Within PBEsol, Y2CuIn [P4/mmm, #123] is found to have a heat of formation of -0.39 eV/atom. Within PBEsol, PtNiGe2Si2 [R-3m] is found to have a near-Fermi-level density of states (DOS, window half-width ≈ 0.2 eV) of 0.340 states/eV per atom.